Simulation summary

HISS gives H_i in a-In-Ga-Zn-O (In:Ga:Zn = 4:2:3) (24 sampled sites that can trap electrons, Fermi level at the conduction band minimum) (remark: a learned potential made the glass) a percentage of sites with q = +1 as the lowest-energy charge state of 96 % and a percentage of sites with q = -1 as the lowest-energy charge state of 4 %.

DFT-HSE06 gives H interstitial in amorphous Ga-Zn-O (Ga:Zn = 1:1) (32 sampled sites that can trap electrons, Fermi level at the conduction band minimum) (remark: a learned potential made the glass) a percentage of sites with q = +1 as the lowest-energy charge state of 97 % and a percentage of sites with q = -1 as the lowest-energy charge state of 3 %.